First-principles data

| compound | system | functional | remark | mixing enthalpy ΔH_mix with respect to Sn2SSe3 and Ge2SSe3 in the same 2D structure [meV/atom] |
|---|---|---|---|---|
| SnGe3S2Se6 | two-dimensional (2D) nanosheet | PBE | doubtful: it includes the strain energy of another functional's geometry | 12.17 |